Computed values

HISS+SOC gives the Li2CaI4(0 1 0) surface (C2/m, monoclinic) (film thickness 11.4 Å) an ionization potential (IP) of 6.68 eV.
SG4 gives the Ca2CdSb2(0 1 0) surface (Pnma, orthorhombic) (film thickness 9.2 Å) an ionization potential (IP) of 3.92 eV.
PBEsol gives the Y2ScAlN4(0 1 0) surface (C2/m, monoclinic) (film thickness 8.1 Å) an ionization potential (IP) of 3.09 eV.
PBEsol gives the (11-20) surface of Na2Nb2Se3S (P3m1) (8.7 Å film) an ionization potential (IP) of 4.45 eV.